Simulation summary

| Crystal | Case | Functional | Remark | Result |
|---|---|---|---|---|
| Si-O bond breaking by H2O in the water-solvated Si(OH)F2-OSi(OH)3 cluster model of SiO2 | 3 further explicit waters, in pure water, associative path | LC-ωPBE-D3(BJ)/SMD//B3LYP-D4 | this method missed its lab check; the change with temperature is unreliable | log10 of the Eyring rate per bond in s⁻¹ (80 °C, in pure water) 5.4; log10 of the Eyring rate per bond in s⁻¹ (160 °C, in pure water) 5.1 |
| aqueous-phase HF2⁻-induced Zn–O cleavage of Zn(OH)(H2O)2–OSn(OH)3 (a cluster representing an oxide of In, Ga, Zn or Sn, such as IGZO or ITO) | 3 further explicit waters, etchant at 1 mol/L, a path on which the metal first binds the new group | LC-ωPBE-D3(BJ)/SMD//B3LYP-D4 | this method missed its lab check; the change with temperature is unreliable; the metal has fewer neighbors than in many solids, so may react far more easily than its film; the metal may hold too few waters; ωB97M-V's barriers on metals are below measured ones; forms with a further bridge, which can be much lower, were left out | log10 of the Eyring rate per bond in s⁻¹ (80 °C, 1 mol/L of etchant) 6.8 |
| Si–Cl bond-breaking reaction in the aqueous acid hydrolysis of Si(OH)3-Cl by H3O⁺ | 3 further explicit waters, etchant at 1 mol/L, associative path | DLPNO-CCSD(T)/CBS//B3LYP-D4 plus ωB97M-V/SMD solvation | this method missed its lab check; the change with temperature is unreliable; probably too high, as the hydronium must stay beside the bond | log10 of the Eyring rate per bond in s⁻¹ (80 °C, 1 mol/L of etchant) 0.8; log10 of the Eyring rate per bond in s⁻¹ (160 °C, 1 mol/L of etchant) 1.1 |
| reaction of HF with GeF3–OGe(OH)3 (model compound for GeO2) that cleaves the Ge–O linkage in aqueous solution | 3 further explicit waters, etchant at 1 mol/L, associative path | r²SCAN-D4/SMD//B3LYP-D4 | this method missed its lab check; the change with temperature is unreliable | log10 of the Eyring rate per bond in s⁻¹ (80 °C, 1 mol/L of etchant) 8.3 |
| the aqueous oxidation of the Si-Si bond of SiH(SiH3)(OH)-SiH3 (a cluster model of silicon) by HO2⁻ | 3 further explicit waters, etchant at 1 mol/L, multistep oxidation | r²SCAN-D4/SMD//B3LYP-D4 | this method missed its lab check; the change with temperature is unreliable | log10 of the Eyring rate per bond in s⁻¹ (80 °C, 1 mol/L of etchant) 7.8 |
| oxidative attack of H2O2 together with HF on the Si–Si bond of the silicon model cluster SiH2(SiH3)-SiH3 in water | 3 further explicit waters, etchant at 1 mol/L, its parts already together, one-step oxidation | r²SCAN-D4/SMD//B3LYP-D4 | this method missed its lab check; the change with temperature is unreliable | log10 of the Eyring rate per bond in s⁻¹ (80 °C, 1 mol/L of preassociated etchant) -0.4 |
| the aqueous cleavage of the Ge-H bond of Ge(GeH3)F2-H (a cluster model of germanium) by F⁻ | 3 further explicit waters, etchant at 1 mol/L, associative path | LC-ωPBE-D3(BJ)/SMD//B3LYP-D4 | this method missed its lab check; the change with temperature is unreliable; ωB97M-V's barriers for Ge and SiGe are far above those from measured etch rates | log10 of the Eyring rate per bond in s⁻¹ (80 °C, 1 mol/L of etchant) -10.9 |
| the aqueous cleavage of the Si-H bond of Si(SiH3)3-H (a cluster model of silicon) by F⁻ | 3 further explicit waters, etchant at 1 mol/L, direct path with no adduct | DLPNO-CCSD(T)/CBS//B3LYP-D4 plus ωB97M-V/SMD solvation | this method missed its lab check; the change with temperature is unreliable | log10 of the Eyring rate per bond in s⁻¹ (80 °C, 1 mol/L of etchant) -9.2 |